First-principles data

substrate-free film of 6 cation layers cut parallel to (0001) from a wurtzite-type GaN crystal (P63mc), 2×2 cell, with 4 × (Cl⁻ added on the positive face and H⁺ added on the negative face) per 35 Å² cell by r²SCAN+rVV10 (remark: not checked against measurements; the relaxation didn't fully converge; includes the effect of the field from its faces' net charge) => half the slab's total excess 2D stress along the 6.37 Å lattice vector (tensile positive) -1.29 N/m, excess stress per surface transverse to the 6.37 Å cell edge (positive values tensile) -1.27 N/m, per-face excess shear stress magnitude along the 6.37 Å cell vector 0.00 N/m